Computed values

Formula  Symmetry  Method  Remark  Formation energy [eV/atom]
La2AsSb  Fd-3m  HSE  doubtful: it includes the strain energy of another functional's geometry  -1.7